DFT results

When BaPdH₂Cl₈ (P1̄) is calculated with r²SCAN+rVV10, the formation energy is -1.22 eV per atom.
When RbK2CoO4 (I-42m) is calculated with r²SCAN+U, the mean spins with what they induce (Co) is 4 μB.
When GeSiSe₃ (C2/m) is calculated with GW (G₀W₀@r²SCAN), the computed least direct gap is 1.94 eV, the quasiparticle weight at valence top is 0.77, the quasiparticle weight at conduction bottom is 0.79, the computed band gap with spin-orbit coupling is 1.92 eV and the computed least direct gap with spin-orbit coupling is 1.94 eV.
When 119Sn Mössbauer spectroscopy of intermetallic La₃Ni₂PdSn₃ (P6̄2m) is calculated with DFT (r2SCAN), the isomer shift against CaSnO3 or SnO2 (Sn) is 1.83 mm/s, the quadrupole splitting (Sn) is -0.89 mm/s, the field gradient Vzz (Sn) is 10.7 ×10²¹ V/m² and the field gradient's asymmetry (Sn) is 0.06.
When C₁₀H₈ClN₃O₄ (P2₁) is calculated with r²SCAN+rVV10, the electron effective mass is 7.40 electron masses.
We ran r²SCAN+rVV10 on BaSb₂Se₄ (Cc) and found that its nearest neighbours (Sb–Se) is 2.60 Å and its nearest neighbours (Ba–Se) is 3.21 Å.
We ran DFT (r2SCAN) on La3Mg3Ir2Pd (P-62m) and found that its quadrupole coupling size (Mg) is 2.69 MHz, its highest NQR line (Mg) is 0.715 MHz, its field gradient Vzz (Pd) is 2.75 ×10²¹ V/m², its field gradient's asymmetry (Pd) is 0.00, its quadrupole coupling size (Pd) is 43.9 MHz and its highest NQR line (Pd) is 13.2 MHz.
When C₁₉H₁₆N₄O (Cc) is calculated with r²SCAN+rVV10, the electrons per atom (filled shells, C 2p) is 2.7, the band centre from the valence band top (filled shells, C 2p) is -5.11 eV, the electrons per atom (filled shells, H 1s) is 0.6, the band centre from the valence band top (filled shells, H 1s) is -6.53 eV, the electrons per atom (filled shells, O 2p) is 4.7 and the band centre from the valence band top (filled shells, O 2p) is -4.13 eV.